First-principles data

In5Ga2Sb7 (R3m)
functional: PET-OMAD-S (machine-learned potential)
remark: without LO-TO splitting
highest Γ-point phonon frequency: 205 1/cm